Calculated properties

[PBEsol at r²SCAN's lattice] MgO (Fm-3m, cubic), B–vacancy defect pair (B_{Mg}–v_{Mg}), charge -1, Cs symmetry, local vibrational mode: the 3rd highest of 4, mainly a stretch of O-B (remark: its lab check passed, but had no case like this): harm. freq. = 815 1/cm
[PBEsol] Si (001) (2×1 phase, H-capped elsewhere), band of the C-Si stretch of SiH3 bonded to C (mixed with the symmetric Si-C stretch of C bonded to four Si; one mode per cell) at the reacting site after the step Si2H6(g) → SiH3* + SiH3* (at the two atoms of one dimer (bare Si and bare C)), slab model with a cell area of 2.4 nm² (remark: the product may have lower forms): harm. freq. = 769 1/cm
[PBEsol] amorphous InGaZnO4 slab bearing 6.9 OH per square nanometer of surface, band of the scissor of SiH2 bonded to two O (one mode per cell) at the reacting site after the step O-H* + O-SiH3* → (O)2SiH2* + H2 (earlier: SiH3(NiPr2) binds at O-H and loses NiPr2 as HNiPr2), slab model with a cell area of 1.2 nm² (remark: such values missed their lab check in r2SCAN+rVV10; one small patch, and a learned potential made the glass; the product may have lower forms): harm. freq. = 946 1/cm
[rev-vdW-DF2] uncovered (110) face of tungsten, band of the bend of CH bonded to two C and W (mixed with the C-C stretch of CH bonded to two C and W; the 4th highest in wavenumber of 7 such; 2 modes per cell) at the reacting site after the step aniline → NHPh* + H* (aniline dissociates at a bond to H), slab model with a cell area of 1.1 nm² (remark: such values missed their lab check in r2SCAN+rVV10; the product may have lower forms): intensity-weighted harmonic frequency ΣI_iω_i/ΣI_i = 939 1/cm
[rev-vdW-DF2] bare Ta(110), band of the bend of CH bonded to two C and Ta (the lower in wavenumber of 2 such; one mode per cell) at the reacting site after the step RuCp2 → Ru(C5H5)* + C5H5*, 1.2 nm² cell (remark: such values missed their lab check in r2SCAN+rVV10; the product may have lower forms): harm. freq. = 592 1/cm
[r²SCAN+rVV10] β-Si3N4(0001) with 6.0 NH2 and 6.0 NH per nm², gain peak (mostly the symmetric N-H stretch of weakly hydrogen-bonded NH2 bonded to Si) in the infrared difference spectrum (after less before, reacting groups only, field normal to the surface, 20 cm-1 line width) of the step N-H* + RuCp2 → N-Ru(C5H5)* + CpH, 1.5 nm² cell (remark: such values missed their lab check in r2SCAN+rVV10; the product may have lower forms): harm. freq. = 3455 1/cm
[PBEsol] α-cristobalite SiO2(101) surface with 4.9 single silanol groups per nm², band of the O-H stretch of weakly hydrogen-bonded OH bonded to Si (the higher in wavenumber of 2 such; one mode per cell) at the reacting site before the step O-HfI3* + H → O-HfI2* + HI (earlier: HfI4 binds at O-H and loses I as HI), slab model with a cell area of 1.6 nm² (remark: such values missed their lab check in r2SCAN+rVV10): harm. freq. = 3471 1/cm
[HSE06] 2H-WSe2, N–vacancy defect pair (N_{Se}–v_{Se}), 2H polytype, at the measured lattice, charge -1, C1 symmetry, local vibrational mode: the 3rd highest of 4 (remark: the ground state's spin is unsure): harm. freq. = 542 1/cm
[r²SCAN] C (Fd-3m), interstitial C next to interstitial H, charge 0, Cs symmetry, local vibrational mode: the 7th highest of 7, mostly of atoms other than the defect's H and C: harm. freq. = 1399 1/cm, harmonic LVM frequency (defect carbon as ¹³C instead of ¹²C) = 1398 1/cm
[rev-vdW-DF2] Ir(111), with a quarter layer of O in fcc hollows (2×2), band of the skeletal bend at CH bonded to two C and Ru (mixed with the antisymmetric Ru-C stretch of CH bonded to two C and Ru; skeletal bend at C bonded to two C, Ir and Ru; the lower in wavenumber of 2 such; 4 modes per cell) at the reacting site after the step RuCp2 → C10H9Ru* + H* (RuCp2 dissociates at a C-H bond of a ring), slab model with a cell area of 1.0 nm² (remark: such values missed their lab check in r2SCAN+rVV10; the product may have lower forms): intensity-weighted harmonic frequency ΣI_iω_i/ΣI_i = 568 1/cm
[r²SCAN] wurtzite GaN (P63mc), B on Ga's site next to Ca on Ga's site, charge 0, Cs symmetry, local vibrational mode: the 7th highest of 9, in a phonon gap (remark: its lab check passed, but had no case like this): harm. freq. = 453 1/cm, harmonic LVM frequency for ¹⁰B instead of ¹¹B at the defect B site = 459 1/cm
[rev-vdW-DF2] bare Mo(110), band of the umbrella of CH3 bonded to Al (one mode per cell) at the reacting site after the step AlHMe2 → AlMe2* + H*, 1.1 nm² cell (remark: such values missed their lab check in r2SCAN+rVV10; the product may have lower forms): harm. freq. = 1157 1/cm